Simulation summary

| compound | space group | functional | remark | result | experimental value |
|---|---|---|---|---|---|
| Ca13Zr2Ir2 | I4/mmm | r²SCAN | - | largest atomic moment 0.05 μB; magnetisation 0.02 T; size of the spin polarisation at Fermi level 7 % | - |
| V2Co3Sn2 | #160 | r²SCAN | the magnetic order is undecided | largest atomic moment 1.46 μB; magnetisation 0.34 T; size of the spin polarisation at Fermi level 100 %; lead of parallel spins over the best other order 3 meV per magnetic atom | - |
| KZr5N6 | #166 | r²SCAN | the magnetic order is undecided | largest atomic moment 0.08 μB; magnetisation 0.03 T; size of the spin polarisation at Fermi level 54 % | - |
| Co2AlRh3S8 | #212 | r2SCAN+rVV10 | - | largest atomic moment 2.18 μB; magnetisation 0.00 T; lead of parallel spins over the best other order -63 meV per magnetic atom | - |
| Fe3Rh | #223 | r²SCAN | - | largest atomic moment 2.99 μB; magnetisation 2.16 T; size of the spin polarisation at Fermi level 41 %; lead of parallel spins over the best other order 204 meV per magnetic atom | Fe0.75Rh0.25 (alloy): saturation moment per atom 2.39 μB (0 K) |
| Mn4Co8ZnGaSn2 | #123 | r²SCAN | - | largest atomic moment 3.40 μB; magnetisation 1.24 T; size of the spin polarisation at Fermi level 27 %; lead of parallel spins over the best other order 37 meV per magnetic atom | - |
| Sc9Al3O2 | #164 | r²SCAN | - | largest atomic moment 0.24 μB; magnetisation 0.17 T; size of the spin polarisation at Fermi level 13 %; lead of parallel spins over the best other order 6 meV per magnetic atom | - |
| K2BiNi3O8 | #14 | r2SCAN+U | the magnetic order is undecided | largest atomic moment 1.02 μB; magnetisation 0.18 T; lead of parallel spins over the best other order 0.0 meV per magnetic atom | - |
| Co3Ge | P63/mmc | r²SCAN | the magnetic order is undecided | largest atomic moment 1.56 μB; magnetisation 1.13 T; size of the spin polarisation at Fermi level 52 %; lead of parallel spins over the best other order 1 meV per magnetic atom | - |
| Fe4CoRh | P3m1 | r²SCAN | - | largest atomic moment 3.11 μB; magnetisation 2.26 T; size of the spin polarisation at Fermi level 8 %; lead of parallel spins over the best other order 150 meV per magnetic atom | - |
| AgCuZnAlS4 | #82 | r2SCAN+rVV10 | the magnetic order is undecided | largest atomic moment 0.21 μB; magnetisation 0.00 T; size of the spin polarisation at Fermi level 0.00 %; lead of parallel spins over the best other order -3 meV per magnetic atom | - |
| FeMoO3 | #12 | r2SCAN+U | - | largest atomic moment 3.71 μB; magnetisation 0.38 T; lead of parallel spins over the best other order -223 meV per magnetic atom | - |